GAM gives a neutral indium-on-phosphorus antisite (site 1 of 3) in trigonal Al2In4P3As3 (P3m1, #156) (48-atom cell) (remark: doubtful) a net spin magnetization integrated over the cell of 0.222 Bohr magnetons and a largest single-site spin moment (m_max) of 0.038 Bohr magnetons.
r2SCAN+D3(BJ) gives Hf substituting for Sr (9-fold site) in Ruddlesden–Popper Sr3Ti2O7 (I4/mmm) (16.7% Hf) (remark: doubtful: the moment doesn't fit the electron count, so bands are partly filled on this k-mesh) a net spin magnetization integrated over the cell of 1.875 Bohr magnetons and a largest single-site spin moment (m_max) of 0.496 Bohr magnetons.
HISS gives the (11-20) surface of hexagonal ZnAuTi4C2 (P-6m2, #187) (7.6 Å film) (remark: doubtful: it includes the strain energy of another functional's geometry) an E_surf of 2.32 J/m².
HSE12s gives a neutral vacant vanadium site in tetragonal Au2Pd5V (I4/mmm, #139) (32-atom cell) (remark: doubtful: a missing or small moment may come from starting with too little spin, or none) a density of states within about 0.4 eV of the Fermi energy of 0.492 states/eV per atom.
r²SCAN predicts that Co2NiAl3 (P4/mmm) has a calculated energy band gap of 0.00 eV.
r²SCAN predicts that tetragonal Ni7Ge2Si (I4/mmm, #139) has a unit-cell parameter a of 3.625 Å, a length of lattice vector c of 18.33 Å, a ρ_calc of 8.056 g/cm3, an average nearest-neighbour interatomic distance of 2.361 Å and a closest atom–atom distance of 2.342 Å.
MS-PBEl gives a tin atom occupying an antimony lattice site (next to 4 In) in orthorhombic Ga3In3As4Sb2 (Pmm2, #25) (1 in 4) (remark: doubtful: it includes the strain energy of another functional's geometry) a substitution energy E_sub of 0.49 eV.
r2SCAN+rVV10 gives a germanium atom occupying a gallium lattice site in trigonal GaTi3CN (P-3m1, #164) (1 in 8) (remark: doubtful: it includes the strain energy of another functional's geometry) a substitution energy E_sub of -0.18 eV.
r²SCAN predicts that the (010) surface of monoclinic FeSc2Si2 (C2/m, #12) (7.9 Å film) has a net spin moment of 0.28 Bohr magnetons per atom.
r²SCAN predicts that a lithium atom occupying a silver lattice site in tetragonal AgTi3 (P4/nmm, #129) (1 in 8) has a unit-cell parameter a of 2.889 Å, a length of lattice vector c of 16.47 Å, a mean dopant–neighbour distance over the 12 closest atoms of 2.917 Å and a relative change in mean atomic volume of -0.267 %.
PET-OMat-S (machine-learned potential) gives TiRuFeGe (F-43m) a lowest zone-center optical phonon frequency (negative if imaginary) of 215.1 cm⁻¹.
HISS predicts that tetragonal CoMgGe (P4/nmm, #129) has a density of states within about 0.4 eV of the Fermi energy of 0.266 states/eV per atom.
vdW-DF2 gives tetragonal SnPtMg2 (P4/mmm, #123) a lowest zone-center optical phonon frequency (negative if imaginary) of 25.50 cm⁻¹.
r²SCAN predicts that the (100) surface of Li2HgHF6 (C2/m) (5.6 Å film) has a calculated energy band gap of 0.00 eV.
v2-sregTM predicts that the (101) surface of tetragonal Ga2CuPd3 (P4/mmm, #123) (11.7 Å film) has a density of states within about 0.2 eV of the Fermi energy of 0.364 states/eV per atom.
HSE06 predicts that K4Pd2TeSe3 (Cm) has a mean Se–neighbor distance (2 nearest neighbors) of 2.505 Å and a mean Te–neighbor distance (2 nearest neighbors) of 2.610 Å.
PBEsol gives monoclinic Pt8LaSr3 (Cm, #8) a density of states within about 0.4 eV of the Fermi energy of 0.589 states/eV per atom.
PBEsol gives a neutral tungsten-on-niobium antisite (site 2 of 2) in monoclinic WNb2Zr2C5 (Cm, #8) (30-atom cell, from the pure elements) a ΔEf of 1.20 eV.
HSE06 predicts that the (110) surface of cubic GaCuNiRh (F-43m, #216) (4.1 Å film) has a calculated energy band gap of 0.00 eV.
HSE06 gives triclinic Al2GaCu8 (P-1, #2) a calculated energy band gap of 0.00 eV.
HSE06 predicts that the (11-20) surface of hexagonal GaNiTi4N2 (P-6m2, #187) (4.4 Å film) (remark: doubtful: it includes the strain energy of another functional's geometry) has an E_surf of 2.24 J/m².
HSE06 gives the (100) surface of LaRhNiSnAs (P4/nmm) (12.8 Å film) a density of states within about 0.2 eV of the Fermi energy of 0.452 states/eV per atom.
PET-OMat-S (machine-learned potential) gives a neutral vacant technetium site in rhombohedral TcCsCl6 (R-3m, #166) (32-atom cell, from the pure elements) a ΔEf of 8.09 eV.
r2SCAN+SOC predicts that a neutral gallium-on-indium antisite in orthorhombic GaIn2BSb4 (Pmm2, #25) (32-atom cell, from the pure elements) (remark: doubtful: it includes the strain energy of another functional's geometry) has a ΔEf of -0.12 eV.